{"formula": "monoclinic HfO2", "case": "hydrogen interstitial defect complexed with hafnium-site indium, charge +1, spin 1/2, about C1 symmetry, nucleus: O with 3 Hf at 2.09 to 2.14 Å and 1 O at 2.32 Å, 2.32 Å from the atom with the most spin", "xc": "r2SCAN on HSE06 geometries", "¹⁷O nuclear quadrupole coupling e²Qq/h [MHz]": -4.86, "spin density integrated over the atom's Voronoi cell [electrons]": 0.316}
{"formula": "clean β2(2×4) reconstruction of InAs(001)", "case": "reaction H2S(g) → SH* + H* (dissociative adsorption; SH goes to the In atom and H to the As atom) at a threefold atom at the trench's edge and the dimer atom that it bears (bare In and bare As), 2.96 nm² surface cell", "xc": "transition-state theory on rev-vdW-DF2//r2SCAN+rVV10", "remark": "r2SCAN+rVV10 missed its lab check on barriers", "log10 of the rate in s⁻¹ per unoccupied site for gas-phase reactant at 1 Torr crossing the barrier at 400 °C": 1.6, "log10 of the rate in s⁻¹ per unoccupied site for gas-phase reactant at 1 Torr crossing the barrier at 550 °C": 1.8, "log10 of the rate in s⁻¹ per unoccupied site for gas-phase reactant at 1 Torr crossing the barrier at 700 °C": 2.0, "common logarithm of the rate constant in s⁻¹ for the adsorbed reactant to cross the barrier at 400 °C": 7.9, "common logarithm of the rate constant in s⁻¹ for the adsorbed reactant to cross the barrier at 550 °C": 8.7, "common logarithm of the rate constant in s⁻¹ for the adsorbed reactant to cross the barrier at 700 °C": 9.3}
{"formula": "bare Si(100), with buckled dimers (p(2×2))", "case": "one impact of a neutral 25 eV Ne atom, incident along the normal, on a line that passes 1.79 Å from Si at the top and 0.84 Å from Si 1.4 Å below the top, slab at 0 K", "xc": "PBEsol on r2SCAN geometries", "remark": "not checked against measurements; one trajectory, not a mean; too near zero to tell its sign", "net impact-induced energy change after slab relaxation, counting departed species at rest and taking the unimpacted slab plus free projectile as zero [eV]": 0.07}
{"formula": "α-cristobalite SiO2(101) surface with 4.9 single silanol groups per nm²", "case": "band of the Si-O stretch of OH bonded to Si (mixed with the motion of the slab's own bonds; bend of OH bonded to Hf and Si; 6 modes per cell) at the reacting site after the step O-H* + Hf(OiPr)4 → O-Hf(OiPr)3* + iPrOH, cell area 1.6 nm²", "xc": "r2SCAN+rVV10", "remark": "not checked against measurements; the product may have lower forms", "I_IR per cell (E ⊥ surface) [km/mol]": 240}